Computed values

compound & functional & remark & distance to the nearest Si atom (at its lowest site) [Å] & height above the clean surface's outermost atom (at its lowest site) [Å] & Bader charge (at its lowest site) [e] & magnitude of its Hirshfeld spin moment (at its lowest site) [μB] \\
\hline
isolated Os adatom on Cl-passivated Si(111) with one Cl per top-layer Si atom & r²SCAN+rVV10 & the adatom is metastable, as it's lower once it enters or rearranges the surface; it lies within the top layers, so is no ordinary adatom & 2.35 & -2.05 & -1.38 & 0.00 \\
single Zr adatom on bare CoSi2(111), ending in a Si-Co-Si trilayer & r²SCAN+rVV10 & - & 2.59 & 1.13 & 1.44 & 0.00 \\